Within GGA-PBEsol, a silver dopant on a nickel site (site 3 of 5) in rhombohedral Ni5Pt3 in R3m (5% Ag) is found to have a density of states within about 0.4 eV of the Fermi level of 1.450 states/eV per atom, a spin polarisation near the Fermi level of -54.80 % and a largest spin moment on one atom of 0.807 μB.
Within GGA-PBEsol, Se substituting for Ge in kesterite Cu2ZnGeS4 in I-4 (1 in 4) is found to have a substitution energy of 2.54 eV.
Within HSE06 hybrid DFT, orthorhombic CoNb2TiHf3Sb2 in Amm2 is found to have a density of states within about 0.4 eV of the Fermi level of 0.422 states/eV per atom and an energy of mixing from Hf3Ti3CoSb2 and Hf3Nb3CoSb2 in the P-62m structure of -3.622 meV/atom.
Within HSE06 hybrid DFT, the neutral aluminum vacancy (site 4 of 4) in monoclinic Al5GaSc2N8 in Cm (64-atom cell) is found to have a calculated widest gap near the Fermi level of 2.306 eV, a calculated gap between filled and empty levels of 1.548 eV, a net spin moment of the cell of 3 μB and a largest spin moment on one atom of 0.654 μB.
the tetragonal Sn4CoFe(100) surface in I422 (12.6 Å film) was studied in PET-OMat-S (machine-learned potential), where its surface energy equals 0.74 J/m2.
A tungsten dopant on a lithium site in layered NbLiO2 (1 in 8) was studied in r2SCAN meta-GGA, where its lattice constant a equals 2.929 Å, its mean distance from the doped site to its 6 nearest neighbours equals 2.169 Å and its change in volume per atom equals 1.404 %.
Within MS1, Bi substituting for Ti in ilmenite NiTiO3 in R-3 (1 in 8) (remark: not the ground state) is found to have a net spin moment of the cell of 15 μB and a largest spin moment on one atom of 1.665 μB.
A boron dopant on a germanium site in monoclinic In2Ge2O7 (1 in 6) was studied in r2SCAN meta-GGA, where its net spin moment of the cell equals 1 μB and its largest spin moment on one atom equals 0.401 μB.